formula; space group; system; functional; result
BaAgSeF; P4/nmm, No. 129; (100)-oriented surface, 8.6 Å thick layer; PBEsol; E_vac − E_CBM 2.53 eV
Zr4NiGa; I422, No. 97; neutral Va_{Ni}, calculated in a cell of 24 atoms; HSE06; electronic density of states near the Fermi level (within about 0.4 eV) 0.834 states/eV per atom
MgFe6Ge4; -; film, in (0001) orientation,, film thickness ~13 Å, plane indexed on the ordered lattice, Pb replacing the outermost Ge atoms; PBEsol; "electronic density of states near the Fermi level (within about 0.2 eV) 0.912 states/eV per atom; spin polarisation of the electronic states near the Fermi level -52.58 %; largest local spin magnetic moment μ_spin 1.978 Bohr magnetons"
Mo2STe3; P-6m2; Nb substituting for Mo (site 1 of 3), 1 in 12; rVV10; ΔE_sub -1.44 eV